[AM05] Cu₃Hf₃In₂Mg₃Zn (Imm2) (remark: doubtful: it includes the strain energy of another functional's geometry): formation energy referenced to the F-43m phases of MgHfCuZn and MgHfCuIn = -6.897 meV atom⁻¹